Formula	Space group	System	Functional	Result
YTa3O9	Pnma	on the lattice of LaTa3O9	DFT-HSE06	theoretical smallest direct gap 4.242 eV
Br1 Ca3 Cl2 P1	P4/mmm, no. 123	-	BEEF-vdW	theoretical smallest direct gap 1.888 eV
Al1 Ga1 In2 Se6	R3m, no. 160	-	DFT (LDA)	theoretical smallest direct gap 0.476 eV
HgN6	P21/c	+0.75% biaxial strain in the (100) plane	HSE06+D3(BJ)	theoretical smallest direct gap 3.713 eV
Ga4Te2SeS	Pm	-1% uniaxial strain along [010]	r²SCAN+D3(BJ)	theoretical smallest direct gap 0.775 eV
Cd1 Mg1 S4 Zn2	I4̄2m, no. 121	-	DFT-HSE06	theoretical smallest direct gap 3.192 eV; hole mass (harmonic mean over directions) 0.476 m_e
Ca3 Hf1 O7 Sn1	I4mm, no. 107	-	GW (G0W0@r²SCAN)	theoretical smallest direct gap 5.409 eV
aluminum titanate	Pnnm, no. 58	P = 10 GPa	DD-PBE0	theoretical smallest direct gap 6.750 eV
Ag2MgSiO4	I-4	-	DFT-r2SCAN	theoretical smallest direct gap 1.520 eV
carbon ditelluride	Cmce, no. 64	-	r²SCAN+D4	theoretical smallest direct gap 1.028 eV
As1 B8 P6 Sb1	Amm2, no. 38	-2.4% strain applied along the [001] axis	DFT-HSE06	theoretical smallest direct gap 1.580 eV; hole mass (harmonic mean over directions) 0.302 m_e; energy relative to the unstrained cell 6.862 meV/atom; uniaxial stress, positive in tension -7.208 GPa
thallium lead trichloride	Pnma, no. 62	-	DFT-PBEsol	theoretical smallest direct gap 2.848 eV
Au2 Se4 Si1 Zn1	Pmn2₁, no. 31	uniaxially strained by -3% along [001], zero transverse strain	DFT-r2SCAN	theoretical smallest direct gap 1.265 eV
Cs1 O8 Sc1 Te2	P3̄m1, no. 164	-	DFT-HSE06	theoretical smallest direct gap 4.843 eV
C₁₈H₁₀Se₂	P2₁/c, no. 14	-	HSE06+D3(BJ)	theoretical smallest direct gap 2.928 eV; hole mass (harmonic mean over directions) 1.118 m_e; shear modulus (Hill average) 4.49 GPa; Young's modulus (Hill average) 11.97 GPa; Poisson's ratio (Hill average) 0.333
ordered Mg₀.₇₅Cd₀.₂₅F₂	Cmmm, no. 65	ε_biax = +3% in the (100) plane, all other strains zero	PBEsol+D3(BJ)	theoretical smallest direct gap 4.904 eV
Al1 Na1 Se4 Si1	I4̄, no. 82	at the lattice parameters of AgAlSiSe₄	SCAN	theoretical smallest direct gap 3.278 eV
C4H5N3O2	P1	+1.5% uniaxial strain along [100]	HSE06+D3	theoretical smallest direct gap 3.364 eV; hole mass (harmonic mean over directions) 1.574 m_e
cesium hexafluorosilicate	Fm3̄m, no. 225	at the lattice parameters of Cs₂GeF₆	DFT-HSE06	theoretical smallest direct gap 9.170 eV
SnAs4Se7	P-3m1	-1.2% uniaxial strain along [11-20]	B1WC	theoretical smallest direct gap 0.831 eV
Br5 Cs2 Hf1 I1	I4mm, no. 107	ε_biax = +2% in the (110) plane	DFT (LDA)	theoretical smallest direct gap 2.711 eV
Cd2 Hg4 S3 Se3	Cm, no. 8	ε_biax = -0.8% in the (100) plane	DFT-HSE06	theoretical smallest direct gap 0.562 eV
Ge1 Li2 Ra1 Se4	I4̄2m, no. 121	-	DFT-HSE06	theoretical smallest direct gap 2.454 eV; hole mass (harmonic mean over directions) 0.798 m_e
Ba1 Ca2 F1 Ga1 O4	I4/mcm, no. 140	ε_biax = -3% in the (001) plane	DFT-PBEsol	theoretical smallest direct gap 4.483 eV